Within HSE06 on r2SCAN geometries, an O atom (bonded to 1 In, 1 Ga and 2 Zn; 2.88 Å from the defect) at an O vacancy holding two H (charge 0; as two H on metals; the missing O was bonded to 1 Ga and 2 Zn; nearest metals Zn at 1.5 Å, Zn at 2.7 Å, Zn at 2.8 Å, Zn at 3.5 Å and Ga at 3.5 Å) in amorphous InGaZnO4 (remark: such values missed their lab check; a learned potential made the glass; the structure isn't a minimum in HSE06; includes a lasting rearrangement of the glass; the sign means little, as η is near 1) is found to have a quadrupole coupling C_Q of ¹⁷O of 4.01 MHz.